Simulation summary

Calculations on aqueous-phase [V(H2PO4)(OH)(H2O)4]+ (octahedral, triplet, ligand bound by 1 phosphoryl O, protonated at phosphoryl O ×2; ligand, in any protonation state: phosphate) with ωB97M-V/SMD//B3LYP-D4 with no outer waters yield a WBO(V–O, ligand phosphoryl) of 0.47, a Wiberg bond order of the V–hydroxide bond of 0.89, a smallest V–O(water) Wiberg bond index (WBI) of 0.27 and a WBI_max(V–OH₂) of 0.30.
With HSE06//r2SCAN+rVV10, we obtain for Ge(111), with one H on each top Ge atom, after adsorbing 1.6 H per nm² (1.25 nm² cell) (remark: a rebuilt layer, which a real surface needn't reach; r2SCAN+rVV10 missed its lab check on level shifts) a highest occupied energy level in the top half of the slab with respect to vacuum of -4.86 eV and a LUMO level of the upper half of the slab relative to vacuum of -3.62 eV.
With r2SCAN on HSE06 geometries, we obtain for the P_Ge–P_Si complex in zinc blende Si0.5Ge0.5 (an ordered alloy, charge +1, spin 1/2, about C3v symmetry, nucleus: Si with 4 Ge at 2.40 Å, 7.95 Å from the atom with the most spin, mean of 3 alike) (remark: the isotropic part lacks core polarization) a ²⁹Si a_iso of -20.7 MHz and a ²⁹Si anisotropic hyperfine parameter b (with A∥ = a + 2b) of -1.47 MHz.
With a mean-field microkinetic model on RPBE//rev-vdW-DF2 (worse than guessing on published processes), we obtain for thermal ALD of ruthenium films on Ru(0001) from the diene complex Ru(dmbd)(CO)3 with N2O as the second reactant (doses: 10 Pa for 2 s then 100 Pa for 10 s, with 5 s purges, dmbd: 2,3-dimethylbutadiene) (remark: this model missed its lab check; the model has no sink for the precursor's carbon, so any that stays limits growth; no growth of Ru, with solid C favoured; that may be false, as this functional puts deposition too far uphill) a net Ru GPC at 100 °C of 0.00 atoms/nm² and a net Ru GPC at 300 °C of 0.070 atoms/nm².
With r2SCAN+rVV10, we obtain for the reaction O-H* + O-Sb(NMe2)2* → (O)2Sb(NMe2)* + HNMe2 (later ligand exchange; following O-H* + Sb(NMe2)3 → O-Sb(NMe2)2* + HNMe2; the grafted Sb is bonded to one O of the surface) on amorphous SiO2 with 4.1 OH per nm² (1.45 nm² cell) (remark: may be largely strain; one patch of a glass that a learned potential made) a length of the newly formed Sb-O bond in the product of 2.01 Å.
With r2SCAN meta-GGA, we obtain for diffusion of the pair of substitutional P and a vacancy on Ni sites along the (011) twin boundary in MnP-type NiSi (remark: not checked against measurements; the defect's lowest form includes an antisite, and might come apart) an energy of the defect at the boundary minus that of the same defect in bulk NiSi of -0.61 eV.
Calculations on In_P near the Al2O3/InP(001) interface with In termination of the InP (7.8 Å into the InP from interface 2, the lower cation-terminated (001) face of InP against Al2O3, at a site bonded to 4 In) with HSE06 hybrid DFT (remark: one site in one model; this method missed its lab check; includes rebonding) yield a vertical charge transition level above the InP VBM (charge +2 → +1) of 0.65 eV, a reorganisation energy released in charge state +1 after vertical charge transition from +2 of 0.29 eV, a vertical charge transition level above the InP VBM (charge +1 → +2) of -0.06 eV, a reorganisation energy released in charge state +2 after vertical charge transition from +1 of 0.43 eV and a ΔQ between the relaxed geometries of charge states +2 and +1 of 8.9 amu^½ Å.
Calculations on the elementary step PH3* + * → PH2* + H* on Ni2Al3(10-11) with Al termination with rev-vdW-DF2 yield a P-H bond length in the transition state (breaking bond) of 1.55 Å, a rigid-slab imaginary frequency at the first-order saddle point, given as a positive number of 744 1/cm, a net Bader charge of the adsorbate at the transition state of -0.60 e and a zero-point energy correction to the forward activation energy of -0.09 eV.
With optB86b-vdW on r2SCAN geometries, we obtain for Rh migration by the vacancy mechanism in NbAl3 (I4/mmm) (on Al's site, paired with a vacancy of Al) (remark: the same calculation in r2SCAN missed its lab check) a diffusion activation energy at constant vacancy concentration of 1.90 eV.
With r2SCAN meta-GGA, we obtain for a Pt_Si center in β-silicon carbide (most stable configuration of each charge state) (remark: the spin is unsure; not checked against measurements) a relaxation volume in charge state -1 with the Fermi level at the valence band maximum of 7.6 Å³, a defect relaxation volume in charge state -1 at EF = E_CBM of 8.0 Å³, a dΔE_f/dε for (001) in-plane biaxial strain (positive in tension), q = -1, εF = 0 at the VBM of -144 meV/% and a dE_f/dε (uniaxial stress ∥ [110], tensile ε > 0, q = -1, EF = E_VBM) of -77 meV/%.
Calculations on an In atom (neighbours O at 2.05, 2.11, 2.11, 2.13 and 2.28 Å; nearest metal Ga at 2.84 Å; 2.27 Å from the defect) at an O vacancy (charge +2; the missing O was bonded to 1 In, 2 Ga and 1 Zn; nearest metals In at 2.3 Å, Ga at 2.3 Å, Ga at 2.4 Å, Zn at 2.9 Å and Ga at 3.0 Å) in amorphous multicomponent oxide with In, Ga and Zn cations in a mole ratio of 3:2:1 with r2SCAN meta-GGA (remark: not checked against measurements; a learned potential made the glass; without the cell's charged background, about 0.2 eV higher per unit of positive charge; with the core hole its sign may differ) yield a ΔEB(In 1s, initial state) with respect to the pristine-film In average of 0.47 eV and an In 1s binding energy shift in the initial-state approximation, relative to the same atom without the defect of 0.50 eV.
With rev-vdW-DF2, we obtain for Ni_6 cluster on β-Si3N4(10-10) with 4.5 NH2 and 4.5 NH groups per nm² (most stable configuration found, no reaction with the surface) (remark: the same calculation in r2SCAN+rVV10 missed its lab check; may include a change of the surface itself; an atom lies within the surface) an average adatom–adatom binding energy per atom of the cluster, isolated-adatom reference (positive = attractive) of 1.15 eV.